DFT results

crystal	space group	system	method	remark	defect formation enthalpy ΔH_f [eV]
orthorhombic CoW3B3	Cmcm, no. 63	neutral Co vacancy (V_Co), 42-atom host supercell, chemical potentials taken from the elemental phases	BEEF-vdW	doubtful: it includes the strain energy of another functional's geometry	1.52